DFT results

amorphous ZrO2, reaction Zr-O + NH3 → Zr-NH2 + H-O of one molecule with one Zr-O bond, at one 2.05 Å bond picked as typical, with the attacked Zr bonded to 7 O, and the leaving O to 3 Zr at angles of 98° and 140° to the bond, at the transition state
functional: r2SCAN+rVV10
remark: a learned potential made the glass; other bonds change too; the attacked bond doesn't fully break
Bader charge of the attacked Zr: 2.65 e
Bader charge of the leaving O: -1.35 e
Bader charge of the molecule's N: -1.49 e
Bader charge of the transferred H: 0.55 e